Computed values

* Cs<sub>2</sub>NpNb<sub>3</sub>O<sub>12</sub> (space group R-3m): r2SCAN meta-GGA mean Bader basin volume (Cs) 38.1 Å³, mean Bader basin volume (Np) 13.1 Å³, mean Bader basin volume (Nb) 8.9 Å³, mean Bader basin volume (O) 15.2 Å³